First-principles data

formula & symmetry & system & theory & remark & result \\
\hline
diamond cubic elemental silicon & Fd$\bar{3}$m, no. 227 & In–Al complex (InSi–AlSi), charge -1, spin 1/2, about C3v symmetry, nucleus: In with 3 Si at 2.52 Å and 1 Al at 2.71 Å, part of the defect, 2.71 Å from the atom with the most spin & r2SCAN on HSE06 geometries & - & N↑ − N↓ in the atom's Voronoi cell 0.239 electrons \\
4H-carborundum & - & F–B complex (FC–BC), 4H polytype, charge +1, spin 1/2, on the quasi-cubic site of C and the quasi-cubic site of C, about C1 symmetry, nucleus: F with 2 Si at 1.84 to 1.86 Å, part of the defect, 2.54 Å from the atom with the most spin & r2SCAN on HSE06 geometries & this charge is never the stable one & N↑ − N↓ in the atom's Voronoi cell 0.113 electrons \\
m-hafnium(IV) oxide & - & H–Si complex (H$_{i}$–Si$_{Hf}$), charge 0, spin 1/2, about C1 symmetry, nucleus: Si with 3 O at 1.64 to 1.67 Å, part of the defect and with the most spin & hybrid DFT (HSE06) & this charge is never the stable one & N↑ − N↓ in the atom's Voronoi cell 0.382 electrons; s-orbital spin population in the atom's PAW sphere 0.120 electrons; site-projected net spin of p character (PAW sphere) 0.159 electrons; d-orbital spin population in the atom's PAW sphere 0.018 electrons \\